First-principles data

Compound & Symmetry & Theory & Remark & Highest optical phonon frequency at Γ [cm⁻¹] \\
\hline
NaIF & No. 139 & DFT (r2SCAN) & without LO-TO splitting & 339 \\